- Sr$_2$HgSn (space group I4/mmm): HSE06@PBE computed energy band gap 0.51 eV
- wurtzite CuCl, (11$\bar{2}$0) face, film thickness 7.5 Å: rVV10 ionization energy 5.43 eV
- B2 HfCo (space group Pm-3m), Sc substituting for Hf, 1 in 16: PET-OMat-S (machine-learned potential) (remark: not the ground state) energy of substitution -0.10 eV
- α-MoB2 (space group P6/mmm): optB88-vdW near-Fermi-level density of states (DOS, window half-width ≈ 0.4 eV) 0.514 states/eV per atom
- HfSnGeSiO$_8$ (space group P$\bar{1}$): DFT (LDA) formation energy -2.63 eV per atom
- Sn$_2$ZnO$_3$ (space group C2/m), (100) face, film thickness 8.9 Å: DFT (LDA) (remark: doubtful: it includes the strain energy of another functional's geometry) surface energy γ 0.58 J/m^2
- CdS (space group P6$_3$mc), (10$\bar{1}$0) face, film thickness 10.9 Å: DFT-PBE E$_{vac}$ − E$_{CBM}$ 4.60 eV [expt.: CdS (wurtzite, P63mc): electron affinity = 4.73 eV]
- TiWCu$_4$ (space group F$\bar{4}$3m), W-site Ta, x_Ta = 12.5%: DFT-PBE lattice parameter a 6.852 angstrom, mean dopant–neighbour distance over the 16 closest atoms 2.896 angstrom, ΔV/V (per-atom volumes) 0.468 %
- TiCo$_2$Al$_2$ (space group I4mm), (110) face, film thickness 6.0 Å: revPBE (remark: doubtful: it includes the strain energy of another functional's geometry) surface energy γ 1.92 J/m^2
- K2NiF6 (space group Fm-3m): MS2 volume 14.6 Å3/atom
- Si$_3$C (space group Imm2), neutral C monovacancy, 40 atoms per supercell: DFT-r2SCAN near-Fermi-level density of states (DOS, window half-width ≈ 0.4 eV) 0.098 states/eV per atom
- KAlMo2O8 (space group P-3m1): vdW-DF-cx computed maximum bandgap in the neighbourhood of the Fermi energy 3.793 eV, computed E$_{LUMO}$ − E$_{HOMO}$ 3.793 eV
- hexagonal MoP, (11$\bar{2}$0) face, film thickness 8.1 Å: DFT-PBEsol near-Fermi-level density of states (DOS, window half-width ≈ 0.2 eV) 0.949 states/eV per atom
- IrAl$_3$ (space group C2/m), (010) face, film thickness 5.8 Å: SevenNet-l3i5 (machine-learned potential) surface energy γ 1.39 J/m^2
- Zr$_2$GaBiTe$_2$ (space group P$\bar{4}$m2), neutral Ga monovacancy, 24 atoms per supercell: rev-vdW-DF2 (remark: doubtful) near-Fermi-level density of states (DOS, window half-width ≈ 0.4 eV) 0.367 states/eV per atom
- FeCoNiAl (space group P4mm): EAM (force field) bulk modulus K 130 GPa
- LiO (space group P$\bar{6}$2m), O-site N (site 2 of 2), 1 in every 18 substituted: MACE-MPA-0 (machine-learned potential) energy of substitution 2.92 eV
- CuAlSiSe$_4$ (space group C2): DFT-PBE lattice parameter a 7.776 angstrom, lattice parameter b 10.81 angstrom, c-axis lattice parameter 8.004 angstrom
- GaAl2N3 (space group P3m1), neutral N vacancy (next to 1 Al and 3 Ga), 24-atom cell: PBE0 (remark: doubtful) total spin magnetic moment of the cell 0.500 μ_B, largest local spin magnetic moment μ$_{spin}$ 0.072 μ_B
- SrCa$_2$Ga$_3$Ge$_3$H$_3$ (space group R3): DFT-PBEsol (remark: doubtful) mean nearest-neighbor separation 2.089 angstrom
- Ba$_2$LaNbO$_6$ (space group C2/m), (010) face, film thickness 9.2 Å: DFT-PBEsol E$_{vac}$ − E$_{CBM}$ 2.49 eV
- GaS, S-site Sb in a sheet, 1 in every 18 substituted: DFT-HSE06 computed maximum bandgap in the neighbourhood of the Fermi energy 2.011 eV, computed E$_{LUMO}$ − E$_{HOMO}$ 0.765 eV, total spin magnetic moment of the cell 1 μ_B, largest local spin magnetic moment μ$_{spin}$ 0.252 μ_B
- rock-salt AlAs (space group Fm-3m): DFT-r2SCAN near-Fermi-level density of states (DOS, window half-width ≈ 0.4 eV) 0.334 states/eV per atom
- WMoS2Te2 (space group Cm), sheet, 1 layer: PET-OMAD-S+D3(BJ) (machine-learned potential) energy of cleavage 0.84 J/m^2